First-principles data

amorphous Al2O3 with 7.2 OH per nm², reaction O-H* + Si(nPr)Cl3 → O-Si(nPr)Cl2* + HCl (Si(nPr)Cl3 = trichloro(propyl)silane), 1.11 nm² cell, gas at 10 Pa by transition-state theory on rev-vdW-DF2//r²SCAN+rVV10 (remark: this method missed its lab check on sticking probabilities; one patch of a glass that a learned potential made; other bonds change too; the slab has a lower form) -> log10 of the rate constant of the reverse reaction in s⁻¹ at 250 °C 4.2, lg of the reactive collision probability at the surface at 250 °C -1.6
amorphous HfO<sub>2</sub> film surface with an areal OH density of 6.7/nm², reaction [C2H5S]* + Hf(NMe2)4 → NMe2* + [C2H5S]Hf(NMe2)3 (Hf(NMe2)4 = tetrakis(dimethylamido)hafnium) at a full inhibitor layer of ethanethiol (bound by EtSH + OH* → C2H5S* + H2O; 3.3 per nm²), surface cell area 1.19 nm², p = 10 Pa by transition-state theory on optB88-vdW//r²SCAN+rVV10 (remark: not checked against measurements; from a constrained structure, not a true saddle; in the adsorbed product the ligand only bridges to the surface; one patch of a glass that a learned potential made; the products lie above the transition state; with estimated vibrations) -> log10 of the rate constant of the reverse reaction in s⁻¹ at 250 °C 8.1
clean (110) facet of W, reaction MoCl5 → MoCl4* + Cl* at a full inhibitor layer of benzotriazole (bound by benzotriazole → C6H5N3*; 2.0 per nm²), surface cell area 1.48 nm², p = 10 Pa by transition-state theory on r²SCAN+rVV10 (remark: not checked against measurements; an unconfirmed saddle; the inhibitors move aside, over an unknown barrier; with estimated vibrations) -> log10 of the rate constant of the reverse reaction in s⁻¹ at 400 °C 9.3, lg of the reactive collision probability at the surface at 400 °C 0.0
clean TiSi<sub>2</sub>(001) with the C54 structure, reaction Hf(NMe2)4 → C8H23HfN4* + H* (by C-H scission; Hf(NMe2)4 = tetrakis(dimethylamido)hafnium) at a full inhibitor layer of acetylacetone (enol) (bound by Hacac → C5H7O2* + H*; 2.6 per nm²), surface cell area 1.57 nm², p = 10 Pa by transition-state theory on r²SCAN+rVV10 (remark: not checked against measurements; other bonds change too; the slab has a lower form; with estimated vibrations) -> log10 of the rate constant of the reverse reaction in s⁻¹ at 250 °C -3.2
amorphous SiO2 with 4.1 OH per nm², carrying the product of O-H* + Mo(PhEt)2 → O-Mo(PhEt)(PhEt·H)*, reaction Mo(PhEt)(PhEt·H)* + H2 → MoH(PhEt)(PhEt·H)* + H* (with that H on an atom that held the fragment), surface cell area 1.45 nm², p = 10 Pa by transition-state theory on HSE06-D3(BJ)//r²SCAN+rVV10 (remark: not checked against measurements; a lower path may exist; a product has no bond to the surface, and might desorb; a structure isn't fully relaxed; one patch of a glass that a learned potential made; other bonds change too; the precursor's own reaction is doubtful; the saddle covers only part of the step; the slab has a lower form) -> log10 of the rate constant of the reverse reaction in s⁻¹ at 250 °C 2.6
clean (110) facet of Mo, reaction HfCl4 → HfCl3* + Cl* at a full inhibitor layer of butanal (bound by butanal → C4H7O* + ½ H2; 5.9 per nm²), surface cell area 1.54 nm², p = 10 Pa by transition-state theory on optB88-vdW//r²SCAN+rVV10 (remark: not checked against measurements; a product has no bond to the surface, and might desorb; from a constrained structure, not a true saddle; includes a rearrangement of the surface; the top may be a constrained point on the way into the layer; with estimated vibrations) -> log10 of the rate constant of the reverse reaction in s⁻¹ at 250 °C -0.5
TiN(100) (clean surface), reaction [C4H9S]* + MoF6 → F* + [C4H9S]MoF5* at a full inhibitor layer of butanethiol (bound by BuSH → C4H9S* + ½ H2; 5.6 per nm²), surface cell area 1.78 nm², p = 10 Pa by transition-state theory on rev-vdW-DF2//r²SCAN+rVV10 (remark: not checked against measurements; from a constrained structure, not a true saddle; in the adsorbed product the ligand only bridges to the surface; other bonds change too; the reference layer relaxed to a lower form; the top may be a constrained point on the way into the layer; with estimated vibrations) -> log10 of the rate constant of the reverse reaction in s⁻¹ at 400 °C 1.0
a-Si<sub>3</sub>N<sub>4</sub> with 4.3 NH<sub>2</sub>/nm² and 4.3 NH/nm², reaction N-H* + Hf(NEtMe)4 → N-Hf(NEtMe)3* + HNEtMe (Hf(NEtMe)4 = tetrakis(ethylmethylamido)hafnium) at a full inhibitor layer of butanal (bound by butanal → C4H8O*; 0.9 per nm²), surface cell area 1.16 nm², p = 10 Pa by transition-state theory on rev-vdW-DF2//r²SCAN+rVV10 (remark: not checked against measurements; its edge-sharing tetrahedra may be unusually reactive; one patch of a glass that a learned potential made; the slab has a lower form; with estimated vibrations) -> log10 of the rate constant of the reverse reaction in s⁻¹ at 250 °C 8.3, lg of the reactive collision probability at the surface at 250 °C -4.9